* Rb5AgO2Se [P4/mmm, #123]: evGW@r²SCAN calculated min. direct gap 3.438 eV
* Ba4Hf3O10 [I4/mmm, #139], -3% axial strain in the [001] direction: HSE calculated min. direct gap 5.139 eV, uniaxial stress (tension positive) -7.770 GPa
* Mo6SnPb [Pm-3, #200]: PBEsol+DMFT long-time d-shell moment in the paramagnet (maximum over sites) 0.067 Bohr magnetons, largest instantaneous d-electron local moment 1.775 Bohr magnetons, effective mass enhancement 1.128
* Ni2Cu4Al [R3m, #160]: LDA (remark: doubtful: it includes the strain energy of another functional's geometry) ΔHf -0.03 eV atom⁻¹
* EuHCl (europium hydride chloride) [P4/nmm, #129]: PBE0 largest on-site spin moment 6.814 Bohr magnetons
* C2H7NS [Cc, #9], at 1.5 gigapascals: rVV10 electron effective mass 1.16 mₑ
* Co2AlGe [Fm-3m, #225]: PET-OMat-S (machine-learned potential) G_VRH 62.37 GPa, polycrystalline Young's modulus (Hill) 165.7 GPa, second-order elastic constant C11 215.2 GPa, second-order elastic constant C12 133.0 GPa, second-order elastic constant C44 82.48 GPa, Poisson's ratio (Voigt–Reuss–Hill average) 0.328
* L21 Cu2MnSn, all spins aligned parallel: r²SCAN largest on-site spin moment 3.971 Bohr magnetons [experiment: Cu2MnSn (Heusler, Fm-3m): ordered moment = 4.1 μB (for Mn)]